First-principles data

crystal  system  functional  remark  r(projectile–nearest atom) at t = 26.2 fs [Å]  r(projectile–nearest atom) at t = 32.1 fs [Å]  r(projectile–nearest atom) at t = 50.3 fs [Å]  r(projectile–nearest atom) at t = 128.3 fs [Å]  r(projectile–nearest atom) at t = 208.8 fs [Å]  r(projectile–nearest atom) at t = 262.2 fs [Å]
hydroxylated α-cristobalite SiO2(101) surface (4.9 ≡Si–OH per nm²) with HF added at 2.5 per nm²  one impact of a neutral 50 eV Ar atom, normal incidence, impact parameters 1.30 Å to O (1.1 Å deep) and 0.26 Å to Si (2.1 Å deep), slab at 0 K, depth measured from the topmost host atom, positive inward  r2SCAN molecular dynamics  one trajectory, not a mean  1.67  1.42  2.25  3.03  3.15  3.49